Computed values

Compound, Symmetry, System, Method, Remark, Calculated energy band gap [eV], lab value
Cs2AuCl, Cmcm, +2.4% biaxial strain in the (001) plane, DD-r2SCANH, -, 1.71, -
FeIr2Rh2, Cm, -, r2SCAN+SOC, not the ground state, 0.00, -
wurtzite aluminum antimonide, -, -0.75% biaxial strain in the (0001) plane, DD-PBE0, -, 1.47, "unstrained AlSb (zincblende, F-43m): band gap 1.62 eV"
HgPAs, R3m, -, HSE06 hybrid DFT, -, 0.56, -
SrCdIn, C2/m, -, HISS, -, 0.00, -
AgNi2VS4, P-42m, "+2.4% uniaxial strain along [110], other dimensions held", HSE06 hybrid DFT, doubtful, 1.32, -
c-hafnia, -, -, r2SCANh, -, 5.17, "HfO2 (monoclinic, P21/c): band gap 5.7 eV"
RbScO2, P6_3/mmc, at 4.5 GPa, evGW0@PBEsol, -, 5.87, -
ZrSn2S5Se, P3m1, +0.8% biaxial strain in the (0001) plane, HSE06+D3(BJ), -, 1.40, -
VTa2, I4/mmm, -, PBEsol+DMFT, -, 0.00, -
KAu2PSe4, I222, at 1.5 GPa, DFT (PBEsol), -, 0.17, -
ordered Sc0.5Ga0.25Al0.25N, P4/mmm, at 2.5 GPa, HSE06 hybrid DFT, -, 1.61, -